Computed values

At the ωB97M-V//ωB97X-D3(BJ) level, the gas-phase dissociation TiCl3(OSiMe3)⁻ → TiCl3⁻ + OSiMe3 (remark: not checked against measurements) shows a dissociation energy at 0 K of 4.98 eV.
At the ωB97M-V//ωB97X-D3(BJ) level, the gas-phase dissociation MoO2Cl(NEt2)⁻ → MoO2Cl⁻ + NEt2 (remark: not checked against measurements; a ground state's spin is unsure) shows a dissociation energy at 0 K of 2.78 eV.
According to ωB97M-V//ωB97X-D3(BJ), removal of one neutral chlorine atom from IrO<sub>2</sub>Cl<sub>2</sub>⁺ in vacuum to leave IrO<sub>2</sub>Cl⁺ (remark: not checked against measurements; unsure, as CCSD(T) disagrees) has a dissociation energy at 0 K of 1.77 eV.
At the ωB97M-V//ωB97X-D3(BJ) level, H atom loss from gas-phase CoH(CO)<sub>3</sub>⁻ to give Co(CO)<sub>3</sub>⁻ (remark: not checked against measurements; unsure, as CCSD(T) disagrees; the double hybrid and the other functionals disagree) shows a dissociation energy at 0 K of 2.51 eV.
According to ωB97M-V//ωB97X-D3(BJ), the gas-phase dissociation SiMe3(nBu)⁺ → SiMe2(nBu) + CH3⁺ (remark: not checked against measurements) has a dissociation energy at 0 K of 5.05 eV.
According to ωB97M-V//ωB97X-D3(BJ), the gas-phase dissociation HfBr(NMe2)2⁺ → Hf(NMe2)2⁺ + Br (remark: not checked against measurements) has a dissociation energy at 0 K of 4.31 eV.
According to ωB97M-V//ωB97X-D3(BJ), Cl atom loss from gas-phase AlClI⁻ to give AlI⁻ (remark: not checked against measurements) has a dissociation energy at 0 K of 5.21 eV.
At the ωB97M-V//ωB97X-D3(BJ) level, the gas-phase dissociation GaHMe2⁺ → GaHMe⁺ + CH3 (remark: not checked against measurements) shows a dissociation energy at 0 K of 0.70 eV.
At the ωB97M-V//ωB97X-D3(BJ) level, the gas-phase dissociation Al(NMe2)3⁻ → Al(NMe2)2 + NMe2⁻ (remark: not checked against measurements; the ion is at best metastable) shows a dissociation energy at 0 K of 3.27 eV.
At the ωB97M-V//ωB97X-D3(BJ) level, the gas-phase dissociation Rh(O2CH)⁺ → Rh + O2CH⁺ (rearranged) (remark: not checked against measurements; a ground state's spin is unsure; an atom's spin-orbit lowering may be too small) shows a dissociation energy at 0 K of 3.02 eV.
At the ωB97M-V//ωB97X-D3(BJ) level, anion fragmentation (CF<sub>3</sub>CHO⁻ → CF<sub>3</sub> + HCO⁻, gas phase) (parent molecule: trifluoroacetaldehyde) (remark: not checked against measurements) shows a dissociation energy at 0 K of 3.69 eV.
At the ωB97M-V//ωB97X-D3(BJ) level, the gas-phase dissociation IrOF3⁺ → IrF3⁺ + O (remark: not checked against measurements; unsure, as CCSD(T) disagrees; includes a large, rough spin-orbit shift; a ground state's spin is unsure) shows a dissociation energy at 0 K of 3.07 eV.
At the ωB97M-V//ωB97X-D3(BJ) level, the gas-phase dissociation SiCl(NMe2)3⁺ → Si(NMe2)3 + Cl⁺ (remark: not checked against measurements) shows a dissociation energy at 0 K of 10.56 eV.
At the ωB97M-V//ωB97X-D3(BJ) level, the gas-phase dissociation SeHMe⁻ (in loosely held pieces) → SeMe + H⁻ (remark: not checked against measurements; the ion is at best metastable) shows a dissociation energy at 0 K of 1.87 eV.
At the ωB97M-V//ωB97X-D3(BJ) level, the gas-phase dissociation VI⁺ → V⁺ + I (remark: not checked against measurements; includes a large, rough spin-orbit shift) shows a dissociation energy at 0 K of 2.22 eV.
At the ωB97M-V//ωB97X-D3(BJ) level, the gas-phase dissociation NMe3⁺ → CH2NMe2 + H⁺ (parent molecule: trimethylamine) (remark: not checked against measurements) shows a dissociation energy at 0 K of 9.59 eV.
At the ωB97M-V//ωB97X-D3(BJ) level, the gas-phase dissociation [(LiCl)2]⁺ → LiCl⁺ + LiCl (remark: not checked against measurements) shows a dissociation energy at 0 K of 2.40 eV.
At the ωB97M-V//ωB97X-D3(BJ) level, the gas-phase dissociation In(allyl)⁻ → In + allyl⁻ (remark: not checked against measurements) shows a dissociation energy at 0 K of 1.54 eV.
According to ωB97M-V//ωB97X-D3(BJ), removal of a neutral NiPr<sub>2</sub> fragment from SiF<sub>3</sub>(NiPr<sub>2</sub>)⁺ in vacuum to leave SiF<sub>3</sub>⁺ (remark: not checked against measurements) has a dissociation energy at 0 K of 5.10 eV.
At the ωB97M-V//ωB97X-D3(BJ) level, removal of a neutral NCO fragment from SiF<sub>3</sub>(NCO)⁺ in vacuum to leave SiF<sub>3</sub>⁺ (remark: not checked against measurements) shows a dissociation energy at 0 K of 2.67 eV.
According to ωB97M-V//ωB97X-D3(BJ), the breakup of the free negative ion IrF<sub>3</sub>(OH)⁻ into IrF<sub>2</sub>(OH) and F⁻ fragments (remark: not checked against measurements) has a dissociation energy at 0 K of 4.27 eV.
According to ωB97M-V//ωB97X-D3(BJ), the gas-phase dissociation SnMe3(NHtBu)⁻ → SnMe2(NHtBu) + CH3⁻ (remark: not checked against measurements; the ion is at best metastable) has a dissociation energy at 0 K of 2.25 eV.
At the ωB97M-V//ωB97X-D3(BJ) level, the gas-phase dissociation InMe2(NH2)⁺ → InMe(NH2) + CH3⁺ (remark: not checked against measurements) shows a dissociation energy at 0 K of 4.46 eV.
At the ωB97M-V//ωB97X-D3(BJ) level, the gas-phase dissociation SnMe3(OH)⁺ → SnMe2(OH)⁺ + CH3 (remark: not checked against measurements) shows a dissociation energy at 0 K of 0.70 eV.
According to ωB97M-V//ωB97X-D3(BJ), the gas-phase dissociation MnCl(CO)2⁺ → MnCl(CO) + CO⁺ (remark: not checked against measurements) has a dissociation energy at 0 K of 7.90 eV.
At the ωB97M-V//ωB97X-D3(BJ) level, the gas-phase dissociation SiH2BrI⁻ → SiH2I⁻ + Br (remark: not checked against measurements) shows a dissociation energy at 0 K of 2.50 eV.
At the ωB97M-V//ωB97X-D3(BJ) level, the breakup of the free negative ion WFCl<sub>4</sub>⁻ into WFCl<sub>3</sub> and Cl⁻ fragments (remark: not checked against measurements) shows a dissociation energy at 0 K of 2.75 eV.
According to ωB97M-V//ωB97X-D3(BJ), the WF<sub>4</sub>(AsH<sub>3</sub>) + O⁺ dissociation channel of isolated WOF<sub>4</sub>(AsH<sub>3</sub>)⁺ (remark: not checked against measurements) has a dissociation energy at 0 K of 11.05 eV.
According to ωB97M-V//ωB97X-D3(BJ), the gas-phase dissociation Ta(NtBu)(NMe2)⁺ → Ta(NMe2)⁺ + NtBu (remark: not checked against measurements; a ground state's spin is unsure) has a dissociation energy at 0 K of 6.31 eV.
At the ωB97M-V//ωB97X-D3(BJ) level, the gas-phase dissociation Sn(nBu)Cl2⁻ → SnCl2 + nBu⁻ (remark: not checked against measurements) shows a dissociation energy at 0 K of 4.04 eV.
At the ωB97M-V//ωB97X-D3(BJ) level, the NBr + O⁺ dissociation channel of isolated BrNO⁺ (remark: not checked against measurements) shows a dissociation energy at 0 K of 9.42 eV.
At the ωB97M-V//ωB97X-D3(BJ) level, the gas-phase dissociation SiH2(PMe3)⁺ → SiH(PMe3)⁺ + H (remark: not checked against measurements) shows a dissociation energy at 0 K of 2.68 eV.